Computed values

A Sn-for-Ta substitution in tantalum pentoxide (Cmmm, #65) (1 in 8) was studied in DFT-LDA (remark: doubtful), where its substitutional energy equals 6.29 eV. The (100) face of YCuAs2 (yttrium copper arsenide) (P4/nmm, #129) (5.8 Å film) was studied in r²SCAN (remark: doubtful), where its density of states within about 0.2 eV of the Fermi energy equals 0.382 states/eV per atom. AuGa2 (Fm-3m) was studied in PBEsol+D3, where its density of states within about 0.2 eV of the Fermi energy equals 0.304 states/eV per atom and its mean Fermi speed equals 11.26 10⁵ m/s. The (001) face of FeSi-type ruthenium monosilicide (11.7 Å film) was studied in PET-OMat-S (machine-learned potential), where its E_surf equals 2.09 J/m².